Computed values

Zr at the Σ5 (001) twist grain boundary in fcc Rh, one solute atom per 0.72 nm² / DFT (PBEsol) (remark: the same calculation in r2SCAN missed its lab check) / lowest segregation energy, referenced to a substitutional site in bulk Rh (negative values favour segregation): -0.62 eV